Computed values

Task: estimate the GGA-PBEsol result for an interstitial As atom in 4H-SiC (4H, neutral charge state, 1 unpaired e⁻) (remark: from a small supercell, whose images affect the defect strongly; rough, as a distortion around the defect is nearly unstable).
Answer: on-site force constant of As (softest direction) 22.4 eV/Å², on-site force constant of As (intermediate direction) 23.8 eV/Å² and on-site force constant of As (stiffest direction) 24.5 eV/Å²